When the (101) face of wakefieldite (YVO4) (Y-terminated, with 2 O beneath) is calculated with r²SCAN, the specific surface energy is 1.07 J m⁻². We ran r2SCAN+rVV10 on the SrGa2Sb2(10-11) surface (R-3m, #166) (Ga-terminated, with Sb beneath) and found that its specific surface energy is 0.74 J m⁻². When the alpha-Ga(001) surface (Ga-terminated, with Ga beneath) is calculated with r²SCAN, the specific surface energy is 0.76 J m⁻². Experimentally, Ga (Cmce) has a mean surface energy of 0.767 J/m² (283 to 293 K). When the Sr3Nb2O7(101) surface (I4/mmm, #139) (terminated by a half layer of Sr, with O, Sr and O beneath) is calculated with r²SCAN, the specific surface energy is 1.10 J m⁻². We ran r2SCAN+U on the SrCo2(PO4)2(010) surface (P-1, #2) (O-terminated, with Co beneath) and found that its specific surface energy is 0.53 J m⁻². We ran r²SCAN on the La3C3Cl2(100) surface (P21/c, #14) (Cl-terminated, with Cl and La beneath) and found that its specific surface energy is 0.35 J m⁻². When the Y4Mg2C(110) surface (Cmmm, #65) (terminated by a half layer of Y, with Mg beneath) is calculated with r²SCAN, the specific surface energy is 1.13 J m⁻². When the (111) surface of TiSi (Cmcm) (ending in Si over Ti) is calculated with r²SCAN, the specific surface energy is 1.59 J m⁻². We ran r²SCAN on the SrAl4O7(001) surface (C2/c, #15) (O-terminated, with O and O beneath) and found that its specific surface energy is 1.43 J m⁻². When the EuAl2(100) surface (Fd-3m, #227) (terminated by a half layer of Al, with Eu beneath) is calculated with r²SCAN, the specific surface energy is 1.08 J m⁻². When the Zr3O3N2(010) surface (Cm, #8) (Zr3O3N2-terminated, with Zr3O3N2 beneath) is calculated with r²SCAN, the specific surface energy is 1.21 J m⁻². We ran r²SCAN on the (01-12) surface of Sc4RhPt2Zn (R-3m) (ending in half a plane of Pt over 2 Sc) and found that its specific surface energy is 1.52 J m⁻². We ran r²SCAN on the Fe2AlO4 spinel(100) surface (Fd-3m, #227) (terminated by a half layer of Fe2O4, with Al beneath) and found that its specific surface energy is 1.52 J m⁻². We ran r²SCAN on the (0001) surface of ScCo3B2 (P6/mmm) (ending in half a plane of ScB2 over 3 Co) and found that its specific surface energy is 3.23 J m⁻². When the (100) surface of AgNO2 (Imm2) (ending in AgNO2 over AgNO2) is calculated with r2SCAN+rVV10, the specific surface energy is 0.28 J m⁻². When the VTe4(110) surface (P4/mcc, #124) (Te-terminated, with Te and V beneath) is calculated with r2SCAN+rVV10, the specific surface energy is 0.28 J m⁻². We ran r²SCAN on the (101) surface of Hf3Ni4Sb4 (I-42m) (ending in half a plane of Sb over Ni) and found that its specific surface energy is 1.62 J m⁻². We ran r²SCAN on the (110) surface of GdAu (Cmcm) (ending in Au over Gd) and found that its specific surface energy is 1.13 J m⁻². We ran r²SCAN on the (111) surface of Co (Fm-3m) (ending in Co over Co) and found that its specific surface energy is 2.41 J m⁻². When Co (Fm-3m) is measured, the mean surface energy is 2.282 J/m² (high temperature, near melting point). When the FeB-type YCu(102) surface (terminated by 2 Cu, with Y beneath) is calculated with r²SCAN, the specific surface energy is 1.20 J m⁻². When the hcp Al(10-10) surface (Al-terminated, with Al beneath) is calculated with r²SCAN, the specific surface energy is 0.86 J m⁻². Experimentally, Al (Fm-3m) has a mean surface energy of 0.98 J/m² (solid-vapor surface). We ran r²SCAN on the (011) surface of CuMnHfSe4 (Imma) (ending in half a plane of Mn over Cu) and found that its specific surface energy is 0.39 J m⁻². We ran r²SCAN on the Sr4Sn3O10(100) surface (I4/mmm, #139) (Sr4Sn3O10-terminated, with Sr4Sn3O10 beneath) and found that its specific surface energy is 1.15 J m⁻². We ran r²SCAN on the Ti2In5(110) surface (P4/mbm, #127) (TiIn2-terminated, with 2 In beneath) and found that its specific surface energy is 1.09 J m⁻². We ran r²SCAN on the inverse Heusler Mn2RhGa(110) surface (Mn2RhGa-terminated, with Mn2RhGa beneath) and found that its specific surface energy is 1.53 J m⁻². We ran r²SCAN on the (010) surface of CaMoO4 (C2/m) (ending in 2 O (out of 6 O) over Ca, half a plane of Mo, 4 O (out of 6 O) and Ca2Mo2O4) and found that its specific surface energy is 0.37 J m⁻². When the SrGeO3(011) surface (P-1, #2) (terminated by Sr (out of SrO2), with O, 2 O (out of GeO3), O, SrGe, GeO (out of GeO3), O, Sr, 2 O (out of SrO2) and Ge2O2 beneath) is calculated with r²SCAN, the specific surface energy is 0.84 J m⁻². When the Ba2Cu3P4(010) surface (Ibam, #72) (terminated by a half layer of Cu, with Ba beneath) is calculated with r²SCAN, the specific surface energy is 0.61 J m⁻². When the BaBiBS4(20-1) surface (C2/m, #12) (Ba-terminated, with S beneath) is calculated with r²SCAN, the specific surface energy is 0.19 J m⁻². When the Cu2Te2O5Cl2(110) surface (P-4, #81) (O-terminated, with Cl beneath) is calculated with r²SCAN, the specific surface energy is 0.25 J m⁻². We ran r²SCAN on the stannite-type Cu2CoSnS4(001) surface (terminated by a half layer of Cu, with 2 S beneath) and found that its specific surface energy is 0.46 J m⁻². We ran r²SCAN on the (101) surface of MgMnGe (P4/nmm) (ending in Mg over Mn) and found that its specific surface energy is 1.05 J m⁻².